According to PBEsol, CuAl2-type Zr₂Fe has a net moment of 0.00 μB/atom.
According to an optimally tuned hybrid (PBE-based, with a spin-orbit correction), Ag2InBS4 [I-4] has a theoretical excess of the least direct gap over the band gap, by the optimally tuned hybrid of 0.24 eV.
According to r2SCAN+U+rVV10, SrNi₂(AsO₄)₂ [R3̄] has a shear modulus of 50 GPa and a Young's modulus of 125 GPa.
According to r²SCAN, Mg15MoSi16O48 [Cm] has an energy of formation of -2.74 eV/atom.
According to r2SCAN+rVV10, TiPt₂Cu intermetallic [P4/mmm] (remark: the magnetic order is undecided) has a largest atomic moment of 0.45 μB, a magnetisation of 0.00 T, a size of the spin polarisation at Fermi level of 0.00 % and a lead of parallel spins over the best other order of -1 meV per magnetic atom.
At the a model fitted to full electron-phonon transport (PBEsol, on bands fitted to HSE06's, with spin-orbit coupling) level, cadmium zinc telluride (CdZnTe₂) [I4̄2d] (carriers: holes) shows a best power factor with holes, as a mean over directions, by a model fitted to full matrix elements of 16 μW/(cm K²).
At the r²SCAN level, Zr3Tc3SiP2 [P-62m] shows a density of 7.78 g/cm³, an energy above competing phases of -58 meV/atom, a cohesive energy of 6.41 eV/atom and a states at Fermi level of 0.30 per eV per atom.
According to r2SCAN+rVV10, Tb₅BS₄ [I4/m] has a share of the equilibrium shape on {001} of 35 %.
According to r2SCAN+U, neodymium nickel chromium oxide (Nd₈NiCr₇O₂₄) [P1̄] (remark: 4f levels left out) has a theoretical band gap of 0.14 eV.
At the r2SCAN+U level, FeAl₂O₄ (ferrous aluminate) [I4₁/amd] shows a largest atomic moment of 3.31 μB, a magnetisation of 0.00 T and a lead of parallel spins over the best other order of -15 meV per magnetic atom.
At the r2SCAN+rVV10 level, Tm4Zr3O12 [P-1] shows a shear modulus of 84 GPa and a Young's modulus of 219 GPa.
According to r²SCAN, CuMgF5 [C2/c] has a largest atomic moment of 1.22 μB, a magnetisation of 0.00 T and a lead of parallel spins over the best other order of -68 meV per magnetic atom.